Ir4CuGa3 (I4/mmm) / DFT (PBEsol) / average DOS within approximately ±0.4 eV of the Fermi level: 0.383 states/eV per atom
Zr3InC (C2/m), neutral V_Zr center (15-fold site), simulation box of 30 atoms / hybrid DFT (HSE06) / average DOS within approximately ±0.4 eV of the Fermi level: 0.464 states/eV per atom